At the HSE06 level, a (110)-cut slab of In₃Zr₅ (about 8 Å thick ({101} on the underlying tetragonal axes), with Al for the outermost In) shows a calculated electronic band gap of 0.00 eV.
According to PBEsol, Bi₄Br₃IPb₈ in R3̄m, rhombohedral has an average volume per atom of 34.0 Å³ per atom.
According to r²SCAN, the (001) surface plane of NbO₄V in P2/c, monoclinic (10.0 Å film) has a CBM depth below vacuum of 4.58 eV.
At the r²SCAN level, the (110) surface plane of Ga₂RhSc₃ in P4/mmm, tetragonal (9.3 Å film) shows an average nearest-neighbor distance ⟨dNN⟩ of 2.787 Å, a film thickness t from the outermost nuclear positions of 7.278 Å and a shortest interatomic distance of 2.590 Å.
At the GAM level, a neutral Pt vacancy (site 4 of 4) in CoPt9Cu2 in P4/mmm (48-atom cell, from the pure elements) (remark: doubtful: it includes the strain energy of another functional's geometry) shows an E_form of 1.61 eV.
At the r²SCAN level, In4B4P2SbAs5 in I-42m shows a ΔHf of 0.06 eV atom⁻¹.
At the HSE06 level, the (100) surface plane of RbHS (rubidium hydrogen sulfide) in Cmcm, orthorhombic (4.9 Å film) shows a CBM depth below vacuum of 1.22 eV.
According to PBEsol, AgAl₃Ge₂Sc₃ in P6̄2m, hexagonal has a density of states within about 0.2 eV of the Fermi energy of 0.554 states/eV per atom, a polycrystalline shear modulus in the Voigt-Reuss-Hill approximation of 54.88 GPa, a Young's modulus (Voigt–Reuss–Hill average) of 138.7 GPa, a C11 of 155.1 GPa, a C12 of 69.81 GPa and a C13 of 64.81 GPa.
At the PBEsol level, the (11-20) surface of Ni3C in P6322 (9.0 Å film) shows an E_surf of 2.61 J/m².
According to WC, Sn incorporated on the Nb sublattice (12-fold site) in Nb₅Te₄ in I4/m, tetragonal (1 in 15) (remark: doubtful: it includes the strain energy of another functional's geometry) has a substitution energy of 1.38 eV.
According to BEEF-vdW, Na substituting for Au in A15 Ta3Au in Pm-3n (1 in 8) has a substitution energy of 3.62 eV.
According to PET-OMAD-S (machine-learned potential), C incorporated on the Si sublattice (site 7 of 10) in Ge₃Si₁₀Sn in R3m, rhombohedral (1 in 30) has a substitution energy of 1.42 eV.
According to PBEsol+DMFT, a neutral C vacancy (next to 6 Ti) in Ti3VC2P2 in P3m1 (32-atom cell) has a largest screened d-shell local moment in the paramagnetic phase of 0.154 μB and a max. instantaneous d moment of 1.790 μB.
According to mBEEF, a neutral Ag antisite on the Au site in Ag₂Au in I4/mmm, tetragonal (27-atom cell, Au-rich) (remark: doubtful: it includes the strain energy of another functional's geometry) has an E_form of 0.17 eV.
At the r²SCAN level, Ga₂Ge₂O₇ in C2/m, monoclinic shows a hole effective mass (harmonic mean over directions) of 1.853 mₑ.
At the vdW-DF-cx level, the (0001) surface plane of Al (aluminum) in R3̄m, rhombohedral (14.0 Å film) (remark: doubtful) shows a density of states within about 0.2 eV of the Fermi energy of 0.428 states/eV per atom.